r2SCAN+rVV10 predicts that a surface Cl atom (bonded to Si, and to Al of the adsorbate; 0.2 Å below the adsorbate-free surface's top heavy atom) beside intact adsorbed AlHMe2 on Si(100)-(2×1), with one Cl on each dimer atom (coverage 0.85 per nm²) (remark: at best metastable, as a reacted form is lower) has a d_Cl-Si of 2.13 angstrom and a surface–adsorbate Cl–Al bond length of 2.53 angstrom.

PBE0-D3(BJ)//ωB97X-D3(BJ) gives the gas-phase ligand-exchange reaction AlF3 + SiH(CH3)3 → AlHF2 + SiF(CH3)3 (remark: not checked against measurements) a H(products) − H(reactants) at 298 K of 11.1 kJ/mol.

HSE gives substitutional fluorine on the oxygen site neighboring substitutional zirconium on the hafnium site in ferroelectric orthorhombic hafnium oxide (charge 0, spin 1/2, on the O site with 3 Hf at a mean 2.10 Å, about C1 symmetry, nucleus: Zr with 6 O at 2.10 to 2.38 Å and 1 F at 2.21 Å, part of the defect and with the most spin) (remark: the electron may be partly the host's own) a spin density integrated over the atom's Voronoi cell of 0.512 electrons, a s-projected spin magnetization within the atom's PAW sphere of 0.044 electrons, a Np↑ − Np↓ in the atom's PAW sphere of -0.001 electrons, an integrated d spin density inside the atomic PAW sphere of 0.392 electrons and a f component of the site's PAW-sphere spin magnetisation of 0.001 electrons.

HSE06 on r2SCAN geometries gives an O atom (bonded to 2 In, 1 Ga and 1 Zn; 2.26 Å from the defect) at an O vacancy (charge +2; the missing O was bonded to 2 In, 1 Ga and 1 Zn; nearest metals Ga at 1.6 Å, Zn at 1.9 Å, In at 2.5 Å, In at 2.7 Å and In at 3.3 Å) in amorphous In-Ga-Zn oxide (In:Ga:Zn = 2:1:2) (remark: such values missed their lab check; a learned potential made the glass; includes a lasting rearrangement of the glass; the sign means little, as η is near 1) a C_Q(¹⁷O) of 3.58 MHz.

RPBE ΔSCF on r2SCAN+rVV10 geometries predicts that a C atom (bonded to 2 O, and to Al of the surface) of intact adsorbed CO2 on clean Al(111) (surface coverage 0.91 nm⁻²) (remark: not checked against measurements; at best metastable, as a reacted form is lower) has a XPS chemical shift of C 1s vs. C bonded to 2 O in CO2(g) (adsorbate-free surface work function added) of -7.36 eV.

harmonic transition-state theory on RPBE//rev-vdW-DF2 gives the elementary step *MoO2I → *MoO2 + *I on tetragonal-phase MoSi2(110) with mixed Mo/Si termination (remark: the saddle has no imaginary mode on a rigid slab) a base-10 logarithm of the forward reaction rate constant in s⁻¹ at 200 °C of 7.2, a base-10 logarithm of the forward reaction rate constant in s⁻¹ at 300 °C of 8.1, a base-10 logarithm of the forward reaction rate constant in s⁻¹ at 400 °C of 8.8 and a lg(k_rev/s⁻¹) at 300 °C, site-normalised, unit coverages of 8.9.

r2SCAN on HSE06 geometries predicts that F on O's site next to Y on Al's site in alpha-Al2O3 (R-3c) (charge 0, spin 1/2, about C1 symmetry, nucleus: F with 2 Al at 1.72 to 1.86 Å and 1 Y at 2.12 Å, part of the defect, 2.12 Å from the atom with the most spin) (remark: this charge is never the stable one) has a spin density integrated over the atom's Voronoi cell of 0.113 electrons.

PBEsol ΔSCF on HSE06 geometries gives an O atom (bonded to 1 Al at 1.81 Å, 1 Ga at 1.97 Å and 1 In at 2.15 Å; 5.0 Å from the defect's centre; 0.2 Å into the amorphous Al2O3 from the interface) at an O vacancy (charge +2; at the interface) in a stack of Al2O3 on cation-terminated In0.5Ga0.5As(001) (remark: atoms' shifts narrowly missed their lab check; one small model of the interface; the alloy is an ordered stand-in) a contribution of final-state screening to the oxygen 1s XPS shift compared with the same atom without the defect of -0.17 eV.